Simulation summary

Calculations on C$_{18}$H$_{16}$O$_{5}$ (P$\bar{1}$, no. 2) with r2SCAN+rVV10 shifted to the HSE06 gap yield a refractive index at 589 nm (at 13° from c) of 1.60, a refractive index at 589 nm (nearly perpendicular to the bc plane) of 1.88 and a refractive index at 589 nm (at 16° from b) of 2.10.